Q: What does r2SCAN meta-GGA give for orthorhombic AlCuTi₂ (110) (Pmmm) (4.6 Å thick) (remark: doubtful: the cells may differ in a second way, such as a distortion that only some of them made, so their differences needn't come from the stated change)?
A: The film thickness (nucleus to nucleus) is 3.297 angstrom.

Q: What does r2SCAN meta-GGA give for the (100) surface of BaH2 (Pnma) (16.6 Å film)?
A: The film thickness (nucleus to nucleus) is 15.83 angstrom and the min. internuclear distance is 2.543 angstrom.

Task: estimate the DFT (PBEsol) result for monoclinic PbMg (100) (C2/m) (5.5 Å thick).
Answer: film thickness (nucleus to nucleus) 2.859 angstrom

Q: What does DFT (PBEsol) give for orthorhombic PtBa₂H₆ (110) (Cmce) (10.9 Å thick)?
A: The film thickness (nucleus to nucleus) is 10.04 angstrom and the min. internuclear distance is 1.657 angstrom.

Task: estimate the DFT (PBE) result for rhombohedral aluminum hydride (11-20) (R-3c) (11.2 Å thick).
Answer: film thickness (nucleus to nucleus) 11.34 angstrom and min. internuclear distance 1.591 angstrom

Q: What does DFT (PBEsol) give for monoclinic hafnium titanate (010) (Pc) (10.5 Å thick)?
A: The film thickness (nucleus to nucleus) is 9.554 angstrom.

Task: estimate the DFT (PBEsol) result for α-cesium bifluoride (100) (9.2 Å thick).
Answer: film thickness (nucleus to nucleus) 7.370 angstrom and min. internuclear distance 1.095 angstrom

Task: estimate the DFT (PBE) result for hexagonal MoPH (11-20) (P-6m2) (6.1 Å thick).
Answer: film thickness (nucleus to nucleus) 4.743 angstrom and min. internuclear distance 1.801 angstrom